DFT results

HfO$_{2}$/Si(001), added P atom (bonded to 1 O at 1.66 Å and 2 Si at 2.32 to 2.33 Å; 0.4 Å into the Si from the interface) at a Si dangling bond (backed by two Si and one O) with P in place of the Si (charge 0; 0.4 Å into the Si from the interface) in a stack by HSE06 (remark: one small model of the interface) => q$_{IAO}$(P) in the ground state 0.34 e